First-principles data

Calculations on CuCr4AlSe8 (space group F-43m) with DFT-LDA yield a magnetic moment per atom of 0.85 μB/atom. Calculations on tetragonal MoCoPt6 (space group P4/mmm) with GGA-PBEsol (remark: not the ground state) yield a magnetic moment per atom of 0.00 μB/atom. Calculations on orthorhombic BaEuAg2Cu2Ge4 (space group C222) (uniaxial [001] strain of +2%) with HISS yield a magnetic moment per atom of 0.70 μB/atom. With GGA-PBEsol, we obtain for tetragonal Co2B (space group I4/mcm) (uniaxial [110] strain of -1%) a magnetic moment per atom of 0.60 μB/atom. When unstrained Co2B (Al2Cu type, I4/mcm) is measured, the saturation moment per atom is 0.507 μB (bulk magnetic measurements). Calculations on tetragonal SrMnCdP (space group P4/nmm) with HSE06 hybrid DFT yield a magnetic moment per atom of 1.16 μB/atom. With mTASK, we obtain for Y2ZnMnO6 (space group C2/m) (spins ferromagnetic) a magnetic moment per atom of 0.30 μB/atom. With HSE06 hybrid DFT, we obtain for monoclinic Fe7Ni3 (space group C2/m) (uniaxial [001] strain of +1%) a magnetic moment per atom of 2.27 μB/atom. When unstrained Fe0.7Ni0.3 (alloy) is measured, the saturation moment per atom is 2.272 μB (2 K, mean moment, mainly bcc with minor fcc before annealing). Calculations on hexagonal UCuGe (space group P-6m2) with r2SCAN meta-GGA yield a magnetic moment per atom of 0.99 μB/atom. Calculations on MnNi2Ga3 (space group P4/mmm) (on the lattice of MnNi2Al3) with r2SCAN meta-GGA yield a magnetic moment per atom of 0.00 μB/atom. Calculations on CrPt5 (space group P4/mmm) (-0.5% biaxial strain in the (001) plane) with r2SCAN meta-GGA yield a magnetic moment per atom of 0.40 μB/atom. With r2SCAN meta-GGA, we obtain for monoclinic Na2CoF2Cl2 (space group C2/m) (uudd state) a magnetic moment per atom of 0.00 μB/atom. With HSE06 hybrid DFT, we obtain for tetragonal CoCuAuNi2 (space group P4mm) (+1.6% equibiaxial strain in (001), other strain components zero) (remark: doubtful: the cell isn't fully relaxed) a magnetic moment per atom of 0.76 μB/atom. With LAK, we obtain for HfMnPtRh (space group F-43m) a magnetic moment per atom of 1.29 μB/atom. Calculations on tetragonal CaCrCoC2 (space group I-4m2) (up-up-down spin configuration) with DFT-LDA (remark: doubtful: the run may have ended in a false, metastable or unconverged electronic or spin state) yield a magnetic moment per atom of 0.01 μB/atom. With optB88-vdW, we obtain for cubic IrCu (space group Pm-3m) a magnetic moment per atom of 0.32 μB/atom. With r2SCAN meta-GGA, we obtain for tetragonal Pt4NiAg (space group P4/mmm) (magnetic moments reversed on every other (001) plane) a magnetic moment per atom of 0.00 μB/atom. With HSE06 hybrid DFT, we obtain for VSe (space group P63/mmc) (+0.8% uniaxial strain along [1-100]) (remark: not the ground state) a magnetic moment per atom of 1.50 μB/atom. Calculations on V3Rh3Co2 (space group Immm) with r2SCAN meta-GGA yield a magnetic moment per atom of 0.30 μB/atom. Calculations on tetragonal Tl2MnSiSe4 (space group I-42m) with r2SCAN meta-GGA yield a magnetic moment per atom of 0.00 μB/atom. Calculations on Ru2FeAl (space group Fm-3m) (spins tetrahedral) with GGA-PBEsol yield a magnetic moment per atom of 0.00 μB/atom. With WC, we obtain for Mn3FeZn2Al2 (space group Fmmm) a magnetic moment per atom of 1.23 μB/atom. Calculations on monoclinic Na2VS2F (space group C2/m) with TM yield a magnetic moment per atom of 0.00 μB/atom. With GGA-PBEsol, we obtain for Cu2Co2In3Sn (space group Pmm2) (on the lattice of Cu2Au2In3Sn) a magnetic moment per atom of 0.33 μB/atom. With r²SCAN+rVV10, we obtain for trigonal V2ZrS4Te2 (space group P-3m1) (in the Hf2ZrS4Te2 lattice) a magnetic moment per atom of 0.27 μB/atom.